DFT results

H/Si(111) at a coverage of one H on every top-layer Si atom, etch step (*Si)3Si• + SF4(g) → (*Si)3SiF + SF3(g) (the dangling bond taking F from SF4), 1.15 nm² surface cell by transition-state theory on rev-vdW-DF2//r²SCAN+rVV10 (remark: r2SCAN+rVV10 missed its lab check on barriers; semilocal DFT tends to lower or remove radicals' barriers) => log10 of the forward rate per vacant site (s⁻¹) from the gas at a reactant partial pressure of 1 Torr and 250 °C 3.7, log10 of the forward rate per vacant site (s⁻¹) from the gas at a reactant partial pressure of 1 Torr and 600 °C 3.1, log₁₀ of the surface reaction rate constant k (s⁻¹) from the adsorbed state at 25 °C 8.0, log₁₀ of the surface reaction rate constant k (s⁻¹) from the adsorbed state at 250 °C 10.2, log₁₀ of the surface reaction rate constant k (s⁻¹) from the adsorbed state at 600 °C 11.4
low-cristobalite SiO2(101) carrying 4.9 single silanol (≡Si–OH) sites per nm², etch step (*O)3TiF + H2O(g) → (*O)2TiF(OH)···*OH (H2O adding across the Ti-O back bond; Ti in place of the reacting Si atom), 1.63 nm² surface cell by transition-state theory on rev-vdW-DF2//r²SCAN+rVV10 (remark: r2SCAN+rVV10 missed its lab check on barriers) => log10 of the forward rate per vacant site (s⁻¹) from the gas at a reactant partial pressure of 1 Torr and 25 °C 1.4, log10 of the forward rate per vacant site (s⁻¹) from the gas at a reactant partial pressure of 1 Torr and 250 °C 1.7, log10 of the forward rate per vacant site (s⁻¹) from the gas at a reactant partial pressure of 1 Torr and 600 °C 1.9, log₁₀ of the surface reaction rate constant k (s⁻¹) from the adsorbed state at 25 °C 3.8, log₁₀ of the surface reaction rate constant k (s⁻¹) from the adsorbed state at 250 °C 7.8, log₁₀ of the surface reaction rate constant k (s⁻¹) from the adsorbed state at 600 °C 9.9
clean Si0.5Ge0.5(001)-(2×1) surface, pseudomorphically strained to Si (−2.0% strain), reaction SiH3CH3(g) → SiH2CH3* + H* (dissociative adsorption) at the two atoms of one dimer (bare Ge and bare Ge), 2.36 nm² surface cell by transition-state theory on HSE06-D3(BJ)//r²SCAN+rVV10 (remark: r2SCAN+rVV10 missed its lab check on barriers; one random arrangement of the alloy) => log10 of the rate in s⁻¹ per unoccupied site for gas-phase reactant at 1 Torr crossing the barrier at 400 °C 1.7, log10 of the rate in s⁻¹ per unoccupied site for gas-phase reactant at 1 Torr crossing the barrier at 600 °C 1.9, log10 of the rate in s⁻¹ per unoccupied site for gas-phase reactant at 1 Torr crossing the barrier at 800 °C 2.1, log10 of the rate in s⁻¹ per unoccupied site for gas-phase reactant at 1 Torr crossing the barrier at 1000 °C 2.3, log10 k (s⁻¹) for barrier crossing from the adsorbed state, 400 °C 7.8, log10 k (s⁻¹) for barrier crossing from the adsorbed state, 600 °C 8.9